Simulation summary

hydroxylated α-cristobalite SiO2(101) (single silanols, 4.9 OH/nm²), band of the O-H stretch of OH bonded to Ga (one mode per cell) at the reacting site after the step Ga-O-H* + HfCl4 → Ga-O-HfCl3* + HCl (earlier: GaMe3 binds at O-H and loses Me as CH4, then H2O replaces the grafted group's Me with OH, releasing CH4 (twice)), lateral cell size 1.6 nm² by r2SCAN+rVV10 (remark: such values missed their lab check in r2SCAN+rVV10; the product may have lower forms) => ν̃_harm 3832 cm⁻¹, anharmonicity-corrected wavenumber (Morse model) 3647 cm⁻¹, harmonic wavenumber after deuteration (H → D) 2791 cm⁻¹